Computed values

Within r2SCAN+rVV10, an unsupported 6-cation-layer (010) slab cleaved from ferroelectric o-HfO2 (Pca21) (polar axis c, 2×1 cell, bare, doped with 2 Al for Hf and 1 O vacancy per 53 Å² cell, dopants in the outermost cation layer at the face with the higher vacuum level before doping) (remark: not checked against measurements) is found to have a mean effective coordination number (ECoN) of Al of 4.0, a ⟨d_bond⟩ of Al of 1.777 Å, an avg. Al partial charge (Bader) of 2.48 e, a shortest Al–Al distance of 3.25 Å, a separation of the closest Al–V_O pair of 2.17 Å and an average change in bond vectors far from the dopants of 0.01 Å.